DFT results

crystal & system & theory & remark & shortest bond from adsorbate O to surface Pt [Å] & largest change in O-O bond length on adsorption [Å] \\
\hline
O3 adsorbed on bare Pt(111) & coverage 0.94 per nm², intact & r2SCAN+rVV10 & at best metastable, as a reacted form is lower in r2SCAN+rVV10 & 2.00 & 0.134 \\